Calculations on SiO2 in P3_121 (α-quartz structure, in compression along [10-10], other stresses relaxed) with r²SCAN yield an interatomic distance of the most elongated Si-O neighbor pair at 22% strain in compression of 1.626 Å, an interatomic distance of the most elongated Si-O neighbor pair at 23% strain in compression of 1.629 Å and an interatomic distance of the most elongated Si-O neighbor pair at 24% strain in compression of 1.633 Å.